Q: What does LAK on r2SCAN geometries give for an O vacancy (charge +1; the missing O was bonded to 1 In, 1 Ga and 2 Zn; nearest metals Ga at 1.8 Å, Zn at 2.1 Å, Zn at 2.5 Å, In at 2.6 Å and Ga at 3.5 Å) in a-InGaZnO4 obtained at a quenching rate of 3 K ps⁻¹ (remark: not checked against measurements; a learned potential made the glass; it may ionize in a larger cell; this form is never the stable one in HSE06)?
A: The square root of the second central moment of the full EPR spectrum due to In, Ga and H hyperfine interactions is 57.5 mT, the rms EPR linewidth ΔB_rms (whole pattern, In, Ga and H hyperfine structure, top-contributing nucleus left out) is 14.7 mT and the spin participation number divided by the number of atoms in the cell (N ≈ 170) is 0.055.